Calculated properties

| compound | symmetry | case | functional | remark | result |
|---|---|---|---|---|---|
| rock-salt magnesia | - | Se substituting for O | hybrid DFT (HSE06) | the carriers may be the host's own; a charge may not be stable; the host's gap may be too narrow | (4+/+) charge transition level above the VBM 0.54 eV; (4+/+) charge transition level below the CBM 5.99 eV |
| low quartz (silicon dioxide) | - | Sb substituting for Si, most stable configuration of each charge state | DD-r2SCAN | not checked against measurements | (+/0) charge transition level above the VBM 5.44 eV; linear pressure coefficient of ε(+1/0) − E<sub>VBM</sub> 82 meV/GPa; pressure coefficient of the (+1/0) transition level relative to the conduction band, as depth below the CBM 46 meV/GPa |
| tetragonal lead titanium oxide | - | Ni substituting for Pb | hybrid DFT (HSE06) | less sure for a partly filled d or f shell; a charge may not be stable; the host's gap is unsure; this method missed its lab check | (-/2-) charge transition level above the VBM 3.03 eV; (-/2-) charge transition level below the CBM 0.12 eV |
| W-site Ir in free-standing 2H-WS<sub>2</sub> single layer | - | - | dielectric-dependent range-separated hybrid r2SCAN | such values missed their lab check | (+/0) charge transition level above the VBM 1.02 eV; (+/0) charge transition level below the CBM 1.90 eV; (+1/0) transition level referenced to vacuum -5.41 eV; (0/-) charge transition level above the VBM 1.93 eV; (0/-) charge transition level below the CBM 1.00 eV; (0/-1) transition level referenced to vacuum -4.50 eV |
| 2H-MoS2 | P63/mmc | Au on Mo's site | r2SCAN+rVV10 with HSE06 band edges | spin-orbit coupling matters here, and is left out; less sure for a partly filled d or f shell; a charge may not be stable; a lower state may be missing | (-/2-) charge transition level above the VBM 1.25 eV; (-/2-) charge transition level below the CBM 0.23 eV |
| Se substitutional at the In site of freestanding single-layer InSe | - | - | rev-vdW-DF2 | such values missed their lab check | (0/-) charge transition level above the VBM 0.91 eV; (0/-) charge transition level below the CBM 0.56 eV; (0/-1) transition level referenced to vacuum -5.25 eV; (-/2-) charge transition level above the VBM 2.38 eV; (-/2-) charge transition level below the CBM -0.92 eV; (-1/-2) transition level referenced to vacuum -3.78 eV |
| 3C-carborundum | No. 216 | Re substituting for Si | DD-RSH-CAM | spin-orbit coupling matters here, and is left out; less sure for a partly filled d or f shell | (2+/+) charge transition level above the VBM 0.34 eV; (2+/+) charge transition level below the CBM 2.10 eV; (+/0) charge transition level above the VBM 2.23 eV; (+/0) charge transition level below the CBM 0.22 eV |
| one Ca interstitial in carbon-doped oxide (SiCOH) with a methyl-to-Si ratio of 1/3 | - | mean over the most stable site of each cell | HSE06 on r2SCAN geometries | not checked against measurements; the glass is a bond-switching model | (2+/0) charge transition level above the VBM 4.35 eV |
| ordered Hf<sub>0.5</sub>Zr<sub>0.5</sub>O<sub>2</sub> | No. 65 | Ga substituting for Zr | hybrid DFT (HSE06) | the host's gap may be too narrow; not checked against measurements | (3+/-) charge transition level above the VBM 0.91 eV; (3+/-) charge transition level below the CBM 4.41 eV |
| Be on B's site in free-standing monolayer h-BN | - | - | dielectric-dependent range-separated hybrid r2SCAN | such values missed their lab check | (0/-) charge transition level above the VBM 2.39 eV; (0/-1) transition level referenced to vacuum -5.46 eV |
| 2H-tungsten(IV) selenide | - | vanadium substituting for W | hybrid DFT (HSE06) | not converged with the cell's size; less sure for a partly filled d or f shell; this method missed its lab check | (0/-) charge transition level above the VBM 0.30 eV; (0/-) charge transition level below the CBM 1.22 eV |
| O-site N in amorphous In-Ga mixed oxide ([In]:[Ga] = 2:1) | - | originally four-coordinate O site, 1.85 Å to Ga, 2.17 Å to In, 2.18 Å to In, 2.23 Å to Ga | hybrid DFT (HSE06) | a learned potential made the glass; not checked against measurements, and a related check on crystals missed; one site in one model | (+/-) charge transition level above the VBM 1.71 eV |
| α-Al2O3 | R-3c | Br on O's site, net spin 1 μB at charge +2 and 0 μB at charge +1, in a metastable form at charge +2 | DFT (r2SCAN) | one charge is never the lowest (negative U); one charge would lose its carrier to a band; this method missed its lab check | (2+/+) charge transition level above the VBM -0.32 eV; (2+/+) charge transition level below the CBM 7.47 eV |
| wurtzite aluminium nitride | - | Re substituting for Al | G₀W₀@r2SCAN + r2SCAN relaxation energies | spin-orbit coupling matters here, and is left out; less sure for a partly filled d or f shell; the host's gap may be too narrow; not converged with the cell's size; not checked against measurements | (+/0) charge transition level above the VBM 3.61 eV |
| wurtzite zinc(II) oxide | No. 186 | Mn substituting for Zn, most stable configuration of each charge state | DFT (r2SCAN) | one charge would lose its carrier to a band; not checked against measurements | (2+/+) charge transition level above the VBM -0.18 eV; linear pressure coefficient of ε(+2/+1) − E<sub>VBM</sub> -21 meV/GPa; pressure coefficient of the (+2/+1) transition level relative to the conduction band, as depth below the CBM 31 meV/GPa |
| bixbyite In2O3 | Ia-3 | interstitial K | HSE06 + a hydrogenic model with r2SCAN's band mass | a lower state may be missing; the host's gap may be too narrow; this method missed its lab check | (+/0) charge transition level above the VBM 2.58 eV; (+/0) charge transition level below the CBM 0.03 eV |
| ordered Sc<sub>0.125</sub>Al<sub>0.875</sub>N | No. 8 | Zn substituting for Sc, ordered phase of the alloy | r2SCAN with HSE06 band edges + a polaron self-interaction correction | the host's gap may be too narrow; this method missed its lab check | (0/-) charge transition level above the VBM 1.45 eV; (0/-) charge transition level below the CBM 3.89 eV |
| beta-Si3N4 | P63/m | Ir on Si's site, in its lowest form at each charge | hybrid DFT (HSE06) | not checked against measurements | (+/0) charge transition level above the VBM 1.60 eV; linear pressure coefficient of ε(+1/0) − E<sub>VBM</sub> 3 meV/GPa; pressure coefficient of the (+1/0) transition level relative to the conduction band, as depth below the CBM 11 meV/GPa |
| Ge substituting for Sn in free-standing monolayer 1T-SnS<sub>2</sub> | - | - | r2SCAN+rVV10 with spin–orbit coupling | depends on the cell's size; such values missed their lab check | (0/-) charge transition level above the VBM 2.16 eV; (0/-) charge transition level below the CBM -0.20 eV; (0/-1) transition level referenced to vacuum -4.96 eV |
| Y<sub>3</sub>Al<sub>5</sub>O<sub>12</sub> garnet | - | interstitial Mo atom | r2SCAN with HSE06 band edges | a lower state may be missing; less sure for a partly filled d or f shell; an unsure finite-size correction; the carriers may be the host's own; a charge may not be stable; the host's gap may be too narrow | (6+/5+) charge transition level above the VBM 0.68 eV; (6+/5+) charge transition level below the CBM 5.57 eV |
| zircon-type ZrSiO<sub>4</sub> | - | Gd substituting for Si | hybrid DFT (HSE06) | a charge may not be stable; the host's gap may be too narrow; not checked against measurements; 4f levels left out | (+/0) charge transition level above the VBM 1.76 eV; (+/0) charge transition level below the CBM 4.69 eV; (0/-) charge transition level above the VBM 1.79 eV; (0/-) charge transition level below the CBM 4.66 eV |
| AlSb | F-43m | Si on Al's site | DD-RSH-CAM | spin-orbit coupling matters here, and is left out; a charge may not be stable; this method missed its lab check | (+/0) charge transition level above the VBM 1.42 eV; (+/0) charge transition level below the CBM 0.37 eV; (0/-) charge transition level above the VBM 1.55 eV; (0/-) charge transition level below the CBM 0.24 eV |
| zinc-blende Si<sub>0.5</sub>Ge<sub>0.5</sub> | - | Ir substituting for Si, chemically ordered alloy, most stable configuration at every charge state | DD-r2SCAN | not checked against measurements | (+/0) charge transition level above the VBM 0.53 eV; linear pressure coefficient of ε(+1/0) − E<sub>VBM</sub> 0 meV/GPa; pressure coefficient of the (+1/0) transition level relative to the conduction band, as depth below the CBM -16 meV/GPa |
| monoclinic hafnium dioxide | - | Li substituting for Hf, net spin moment: 2 μB for charge +1, 1 μB for charge 0 | DD-r2SCAN | the same atoms are lower as another defect | (+/0) charge transition level above the VBM 1.10 eV; (+/0) charge transition level below the CBM 5.48 eV |